Simulation summary

interstitial-type H defect near the interface of an orthorhombic Hf₀.₅Zr₀.₅O₂(100) layer on non-crystalline SiO₂ (4.0 Å into the orthorhombic Hf0.5Zr0.5O2 from interface 2, bonded to 1 O at charge +1, bonded to 2 Hf + 1 Zr at charge -1) was studied in HISS (remark: one site in one model; the same calculation in HSE06 missed its lab check), where its transition level above valence band of orthorhombic Hf0.5Zr0.5O2 (+1/-1) equals 4.61 eV.
Within r²SCAN+rVV10, adsorbed RuO₄ on unpassivated Ge(100) with a p(2×2) buckled-dimer reconstruction (0.78 intact molecules per nm²) (remark: this method missed its lab check) is found to have an adsorption energy (negative if bound) of -3.59 eV.
Within r²SCAN+rVV10, Si(nPr)Cl3 adsorbed on Ru(0001), with a quarter layer of O in hcp hollows (2×2) (coverage 0.99 per nm², reacted: split into SiC3H7Cl (on O and Ru) and 2 × Cl (on Ru), 2 Si-Cl bonds opened) (remark: not checked against measurements; other products may be lower) is found to have a reactive adsorption energy from the gas (negative if exothermic) of -2.88 eV.
the reaction BCl3* → BCl2* + Cl* on Mo(321) precovered with 23.4 B per nm² (1.11 nm² cell) was studied in rev-vdW-DF2 (remark: not checked against measurements; the surface itself rearranges; the layer rearranges into a lower form than its reference; an adsorbed state may be short-lived; the layer has a lower arrangement that the search missed), where its reaction energy (each species adsorbed separately) equals -0.32 eV.